{"formula": "monolayer SnS/NbS₂", "xc": "r2SCAN+rVV10 with HSE06 band edges", "remark": "this method failed a lab check: a barrier's change between two contacts, against spectra", "n-type barrier height [eV]": 1.894, "p-type barrier height [eV]": 0.244}